crystal; space group; case; functional; remark; result
BiGaGe7O18; P42nm; carriers: electrons; HSE06; -; "minimum same-k energy spacing from the lowest conduction band to the next near the conduction band minimum in HSE06 0.09 eV; smallest HSE06 direct gap between the first and second conduction bands near the band edge (up to 5 eV) 0.09 eV"
Cd₃GeO₅; P2₁, monoclinic; carriers: electrons; HSE06; or more; minimum same-k energy spacing from the lowest conduction band to the next near the conduction band minimum in HSE06 3 eV